r2SCAN+rVV10 gives one N2 molecule on free-standing pristine monolayer InSe (at the transition state for passing through) (remark: bonds of the sheet break open; within the noise) a 5th highest harmonic wavenumber of the guest species (membrane atoms fixed) of 79 1/cm and an imaginary frequency along the reaction coordinate with the sheet fixed of 87 1/cm.
r2SCAN+rVV10 gives one Ar atom on free-standing monolayer 1H-MoS<sub>2</sub> with two S vacancies, one in each face and as close as they can be (at the transition state for passing through) (remark: bonds of the sheet break open; new bonds form within the sheet) a highest harmonic vibrational frequency of the guest (sheet fixed) of 315 1/cm and a harmonic vib. freq. of the guest (2nd highest, frozen host) of 236 1/cm.
r2SCAN+rVV10 predicts that one Br atom on free-standing graphene with a 21.8° tilt boundary of pentagons and heptagons (at the transition state for passing through) (remark: bonds of the sheet break open) has a highest harmonic vibrational frequency of the guest (sheet fixed) of 391 1/cm and a harmonic vib. freq. of the guest (2nd highest, frozen host) of 314 1/cm.